DFT results

Formula, Space group, Case, Method, Result
K1 P1 Se5 Ti1, #2, "neutral phosphorus on the selenium site (site 4 of 4), 32-site supercell, all Δμ = 0 relative to the elemental phases", MACE-MPA-0 (machine-learned potential), defect formation energy 1.16 eV
Mg7Sn, I4/mmm, "Al substituting for Sn, 1 in 9", HSE, density of states within about 0.4 eV of the Fermi energy 0.344 states/eV per atom